Calculated properties

Calculations on an O atom (bonded to 1 Ga and 2 Zn at 1.84 to 1.91 Å) (the lower in coupling of 2 such) in amorphous InGaZnO4 of low density (5.53 g/cm³) (defect-free, quenched sample 3) with LAK on r²SCAN geometries (remark: such values missed their lab check; a learned potential made the glass) yield a quadrupole coupling C_Q of ¹⁷O of 4.44 MHz.